Calculated properties

PBEsol gives YRuO3 (Pnma) (+0.8% biaxial strain in the (010) plane) (remark: without LO-TO splitting) a highest zone-center phonon frequency of 596 cm-1.
PET-OMat-S (machine-learned potential) predicts that La5Ag (P4/mmm) (+3% biaxial strain in the (110) plane) (remark: without LO-TO splitting) has a highest zone-center phonon frequency of 95 cm-1.
MACE-MPA-0+D3(BJ) (machine-learned potential) gives In4PAsSb2 (R3m) (at 0.5 GPa) (remark: without LO-TO splitting) a highest zone-center phonon frequency of 293 cm-1.
PET-MAD-S 1.6 (machine-learned potential) gives K2SnHfSe4 (P2/m) (+1.12% shear strain between [100] and [010]) (remark: without LO-TO splitting) a highest zone-center phonon frequency of 190 cm-1.
HSE06 predicts that Ca2ScRuO6 (Fm-3m) (remark: not the ground state; without LO-TO splitting) has a highest zone-center phonon frequency of 895 cm-1.
HISS predicts that AgF (P63/mmc) (remark: doubtful: it relaxed to a cell whose proportions differ from the given one's by over 8%; without LO-TO splitting) has a highest zone-center phonon frequency of 335 cm-1.
SevenNet-l3i5 (machine-learned potential) predicts that Cd2AlBiO6 (R3) (remark: without LO-TO splitting) has a highest zone-center phonon frequency of 616 cm-1.
Stillinger-Weber (force field) gives Hg2SeTe (R3m) (+1.5% biaxial strain in the (11-20) plane) (remark: without LO-TO splitting) a highest zone-center phonon frequency of 205 cm-1.
PBEsol gives In4P3Sb (R3m) (remark: without LO-TO splitting) a highest zone-center phonon frequency of 315 cm-1.
PET-OMAD-S+D3(BJ) (machine-learned potential) gives CaMgSbCl (R-3m) (on the lattice of CaMgAsCl) (remark: doubtful: it relaxed to a cell whose proportions differ from the given one's by over 8%; without LO-TO splitting) a highest zone-center phonon frequency of 311 cm-1.
PBEsol predicts that gamma-TiAl (P4/mmm) (-3% uniaxial strain along [001]) (remark: without LO-TO splitting) has a highest zone-center phonon frequency of 327 cm-1.
r2SCAN predicts that BaCu2HfS4 (I222) (+2.4% uniaxial strain along [100]) (remark: without LO-TO splitting) has a highest zone-center phonon frequency of 356 cm-1.
PET-OMAD-S (machine-learned potential) predicts that SnSiGe2 (Pm) (remark: without LO-TO splitting) has a highest zone-center phonon frequency of 370 cm-1.
HISS gives Pb5Se4Te (C2/m) (remark: without LO-TO splitting) a highest zone-center phonon frequency of 138 cm-1.
PBEsol predicts that Sc2Al3N5 (Imm2) (remark: without LO-TO splitting) has a highest zone-center phonon frequency of 745 cm-1.
PBEsol gives HfTeCl2 (R3m) (remark: without LO-TO splitting) a highest zone-center phonon frequency of 341 cm-1.
PBEsol predicts that InGa2PBi2 (I-4m2) (remark: without LO-TO splitting) has a highest zone-center phonon frequency of 283 cm-1.
r2SCAN gives ScNi4Ga (Cmmm) (remark: without LO-TO splitting) a highest zone-center phonon frequency of 363 cm-1.
HSE06 predicts that V5Os (Cmmm) (remark: without LO-TO splitting) has a highest zone-center phonon frequency of 329 cm-1.
r2SCAN gives TaNb2N (Cmmm) (on the lattice of TaCr2N) (remark: without LO-TO splitting) a highest zone-center phonon frequency of 829 cm-1.
PBEsol gives BaPdNiAl (R3m) (remark: without LO-TO splitting) a highest zone-center phonon frequency of 315 cm-1.
PBEsol gives YGe3 (Cmcm) (+2% uniaxial strain along [010], other dimensions held) (remark: without LO-TO splitting) a highest zone-center phonon frequency of 241 cm-1.
r²SCAN+D3(BJ) predicts that C2F6O3 (P-1) (at 1.5 GPa) (remark: without LO-TO splitting) has a highest zone-center phonon frequency of 1285 cm-1.
HSE06 predicts that In5P2As3 (Cm) (at 6 GPa) (remark: without LO-TO splitting) has a highest zone-center phonon frequency of 358 cm-1.